Formula  Symmetry  System  Method  Remark  Result
CuAl11  C2/m  (100) surface, 21.7 Å film  N12  -  work function 3.89 eV
HfZrAg  I4mm  (100) surface plane, 6.4 Å thick  DFT (LDA)  -  density of states within about 0.2 eV of the Fermi level 1.346 states/eV per atom
Sr3MoO6  R-3  La substituting for Sr, 1 in 12  DFT (r2SCAN)  -  calculated widest gap near the Fermi level 2.659 eV; calculated gap between filled and empty levels 0.208 eV
V₂NbMoTe₈  Pmm2  Mn substitutional on vanadium (site 1 of 2), substitution level 1/4  r²SCAN+rVV10  doubtful: two programs disagree under rVV10  density of states within about 0.4 eV of the Fermi level 0.442 states/eV per atom; spin polarisation near the Fermi level 23.38 %; net spin moment of the cell 7.046 μB
Ag₅Cu  P4/mmm  (110) surface plane, 6.0 Å thick  HISS  -  work function 4.19 eV
β-polonium  -  neutral Ar interstitial, supercell size: 32 atoms  DFT (PBEsol)  -  largest shift of a host atom 0.339 Å
Sc2W2C3  C2/m  (110) surface, 9.1 Å film  hybrid DFT (HSE06)  doubtful: it includes the strain energy of another functional's geometry  surface energy 2.64 J/m²
Li₂TaNbO₆  Pmm2  neutral vacancy on the O sublattice (next to 2 Li, 1 Nb and 1 Ta), supercell size: 40 atoms, reference: pure elements  DFT (r2SCAN)  -  formation energy 6.16 eV
Ti₄CoSn  P4/mcc  (101) surface plane, 8.0 Å thick  r²SCAN+rVV10  -  work function 3.98 eV
Y3Pt2Zn9  C2/m  neutral Zn vacancy (9-fold site), 28-atom cell  vdW-DF  -  density of states within about 0.4 eV of the Fermi level 0.516 states/eV per atom
vacancy-ordered double perovskite rubidium hexachlorozirconate  Fm3̄m  (111) surface plane, 17.5 Å thick  r²SCAN+rVV10  -  electron affinity 3.18 eV
Cd₂Zn₃S₅  C2  (100) surface plane, 4.4 Å thick  PBEsol+D3(BJ)  -  electron affinity 4.56 eV
TaMo₂Si₄  Amm2  -  rMS-RPBEl  -  calculated band gap 0.00 eV
YPdAs  P31m  neutral vacancy on the Y sublattice, supercell size: 27 atoms, reference: pure elements  DFT (r2SCAN)  -  formation energy 3.88 eV
Sb₂AsS₂  C2/m  -  B3PW91  -  calculated widest gap near the Fermi level 0.994 eV; calculated gap between filled and empty levels 0.994 eV
Sr₂RhGa  R3m  -  vdW-DF-cx  -  calculated band gap 0.00 eV